Compound; System; Method; Remark; Pristine-wall migration barrier for the same area of wall [eV]
(Mg_Ti–V_O) defect associate at the 180° domain wall lying in the (100) plane of tetragonal PbTiO3; ab plane clamped to a SrTiO3 substrate, net defect charge 0, positions (0.5, 0.5, 0.5) and (0.5, 0.5, 0) in the non-polar parent unit cell, 65 Å² of wall per defect pair, wall kept flat as it moves; r²SCAN on r²SCAN+rVV10 geometries; not checked against measurements; 0.331
hafnium on the niobium sublattice at the 180-degree (11-20) domain wall in R3c-phase LiNbO3; Y wall, defect charge -1 e, site (0.5, 0.5, 0.5) of the paraelectric rhombohedral parent cell, A_wall = 82 Å² per defect; r²SCAN on r²SCAN+rVV10 geometries; not checked against measurements; 0.214
substitutional Sc_Hf defect at the (100) 180° domain wall of Pca2_1 HfO2; tetragonal mode preserved across the wall, polar layers in registry, charge state -1, defect at (0, 0, 0) in the nonpolar parent cell, one defect per 51 Å² of wall, wall motion with O remaining inside its cation tetrahedron; r²SCAN on r²SCAN+rVV10 geometries; "not checked against measurements; depends on the cell's width"; 0.321
V_O point defect at the 180° DW on (100) in o-HfO2 (Pca2_1); with the tetragonal pattern reversed and the polar layers in register, charge +1, defect at (0.25, 0.75, 0.25) of the non-polar parent's cell, 3-fold O site, one defect per 51 Å² of wall, wall moving with oxygen crossing the cation plane; r²SCAN on r²SCAN+rVV10 geometries; not checked against measurements; 0.090
substitutional Hf on the Al site at the 180° domain wall lying in the (10-10) plane of wurtzite AlN; zigzag inversion domain wall IDB*, defect charge +1, one defect in every 93 Å² of wall plane, wall held planar throughout its motion; r²SCAN+rVV10; not checked against measurements; 3.109
N in place of O at the 180° domain wall on (010) in polar orthorhombic (Pca21) HfO2; with the tetragonal pattern reversed and the polar layers in register, which is locally Pbca, charge -1, defect at (0.25, 0.25, 0.25) of the non-polar parent's cell, 4-fold O site, one defect per 53 Å² of wall, wall moving with oxygen staying in its cation tetrahedron; r²SCAN on r²SCAN+rVV10 geometries; not checked against measurements; 2.063
La on the Hf sublattice paired with a missing O atom at the 180° ferroelectric domain wall on (010) in polar orthorhombic (Pca2₁) Hf0.5Zr0.5O2; for a complex in the +1 charge state at (0, 0, 0) and (0.25, -0.25, -0.25) of the nonpolar parent cell, one per 53 Å² of wall, 3-fold oxygen site, cation layers alternating along c, tetragonal distortion inverted, polar layers in registry, Pbca-like wall advancing as O moves through the cation plane; HSE06 on r²SCAN+rVV10 geometries; not checked against measurements; 0.849
Al_Ti defect at a head-to-tail 90° (101) domain wall in tetragonal PbTiO3; defect charge -1, position (0.5, 0.5, 0.5) in the cell of the nonpolar reference structure, wall area per defect 89 Å²; PBEsol on r²SCAN+rVV10 geometries; "not checked against measurements; a lower bound"; 0.047